DFT results

At the HSE06 ΔSCF on r2SCAN geometries level, the O atom (of those within 4 Å) whose 1s level changes most at an O vacancy (charge +2) in amorphous In-Ga-Zn oxide (In:Ga:Zn = 1:2:1) (remark: not checked against measurements; a learned potential made the glass; without the cell's charged background, about 0.2 eV higher per unit of positive charge; some sites aren't minima in HSE06; some sites include a lasting rearrangement of the glass) shows a core-level O 1s binding-energy shift (relative to its element's mean in the defect-free film, mean over 34 sites) of 0.49 eV, a core-level O 1s binding-energy shift (relative to its element's mean in the defect-free film, lowest of 34 sites) of -0.51 eV, a core-level O 1s binding-energy shift (relative to its element's mean in the defect-free film, highest of 34 sites) of 1.49 eV, a core-level O 1s binding-energy shift (relative to its element's mean in the defect-free film, mean over the 6 sites where it's bonded to 2 Ga and 1 Zn) of 0.59 eV, a core-level O 1s binding-energy shift (relative to its element's mean in the defect-free film, mean over the 3 sites where it's bonded to 2 Ga and 2 Zn) of 0.77 eV and a core-level O 1s binding-energy shift (relative to its element's mean in the defect-free film, mean over the 3 sites where it's bonded to 3 Ga) of 0.86 eV.

At the HSE06 ΔSCF on r2SCAN geometries level, an O atom (neighbours Ga at 1.81 Å (which has 4 O), Ga at 1.82 Å (4 O), In at 2.13 Å (6 O)) in a-InGaO (In:Ga = 1:5) (defect-free, quenched sample 4) (remark: not checked against measurements; a learned potential made the glass) shows a core-level O 1s binding-energy shift (relative to its element's mean in the defect-free film) of -0.11 eV.

At the r2SCAN ΔSCF on r2SCAN+rVV10 geometries level, an O atom (in a molecule with no bond to the surface; bonded to C; accepting an H bond from O) of intact adsorbed benzaldehyde on α-cristobalite SiO2(101) with 2.4 OSiMe3 and 2.4 OH per nm² (coverage 0.61 per nm²) (remark: not checked against measurements; one of several forms of this termination; at best metastable, as a reacted form is lower) shows a core-level O 1s binding-energy shift (relative to O bonded to C in gaseous benzaldehyde) of -0.30 eV, an initial-state part of the O 1s shift (relative to O bonded to C in gaseous benzaldehyde) of 0.68 eV and a final-state (screening) part of the O 1s shift (relative to O bonded to C in gaseous benzaldehyde) of -0.98 eV.

According to LAK ΔSCF on r2SCAN geometries, an O atom (bonded to 2 W at 2.05 to 2.18 Å and 2 Hf at 2.14 to 2.21 Å; 3.9 Å from the defect's centre; 1.6 Å into the orthorhombic Hf0.5Zr0.5O2 from the electrode's outer plane that the polarization points towards) at F on O's site (2.1 Å into the orthorhombic Hf0.5Zr0.5O2 from the electrode's outer plane that the polarization points towards) in a stack of W(001)/o-Hf$_{0.5}$Zr$_{0.5}$O$_{2}$/W(001) capacitor (remark: atoms' shifts narrowly missed their lab check; one small model of the interface; the shift's zero is unsure by a few tenths of an eV) has a core-level O 1s binding-energy shift (relative to the mean line 3 to 5.5 Å from the metal in the orthorhombic Hf0.5Zr0.5O2 without the defect) of -0.03 eV.

At the HSE06 ΔSCF level, an O atom (bonded to 2 Ga at 1.81 to 1.91 Å and 1 Zn at 1.94 Å; 2.7 Å from the defect's centre; 2.3 Å into the amorphous In3GaZn2O8 from the interface) at an O vacancy with added NH (charge +3; spin moment 1 μB; 1.0 Å into the amorphous In3GaZn2O8 from the interface) in a stack of amorphous In$_{3}$GaZn$_{2}$O$_{8}$ with an amorphous Al$_{2}$O$_{3}$ overlayer (remark: atoms' shifts narrowly missed their lab check; one small model of the interface; the mean of any spin-split line; includes a wider rearrangement of the stack; atoms move off their sites) shows a core-level O 1s binding-energy shift (relative to the same atom without the defect) of 0.49 eV.

According to HSE06 ΔSCF on r2SCAN+rVV10 geometries, an O atom (bonded to H and C; donating an H bond to O) of intact adsorbed acetic acid on Al$_{2}$O$_{3}$ (amorphous, bare surface) (coverage 0.90 per nm²) (remark: not checked against measurements; one small patch, and a learned potential made the glass; at best metastable, as a reacted form is lower) has a core-level O 1s binding-energy shift (relative to O bonded to H and C in gaseous AcOH) of -0.10 eV.

At the r2SCAN ΔSCF on HSE06 geometries level, an O atom (bonded to 1 W at 1.81 Å and 1 Zn at 1.98 Å with an angle of 145°; bonded to the added W; 1.4 Å into the amorphous InGaZn4O7 from the interface) at W on Zn's site with added H (charge +5; 1.9 Å into the amorphous InGaZn4O7 from the interface) in a stack of amorphous InGaZn$_{4}$O$_{7}$ with an amorphous Al$_{2}$O$_{3}$ overlayer (remark: atoms' shifts narrowly missed their lab check; one small model of the interface; includes a wider rearrangement of the stack; an unsure alignment) shows a core-level O 1s binding-energy shift (relative to the same atom without the defect) of 1.59 eV.

At the r2SCAN ΔSCF level, an O atom (neighbours Zn at 1.92 Å (which has 3 O), Zn at 1.96 Å (4 O), Zn at 2.03 Å (3 O), In at 2.35 Å (5 O); 2.66 Å from the defect) at an O vacancy (charge 0; the missing O was bonded to 1 Ga and 3 Zn; nearest metals Zn at 1.4 Å, Ga at 1.6 Å, Zn at 2.4 Å, Zn at 2.6 Å and Zn at 3.3 Å) in amorphous indium gallium zinc oxide with an atomic ratio of In:Ga:Zn = 1:3:6 (remark: not checked against measurements; a learned potential made the glass; includes a lasting rearrangement of the glass) shows a core-level O 1s binding-energy shift (relative to its element's mean in the defect-free film) of -0.22 eV.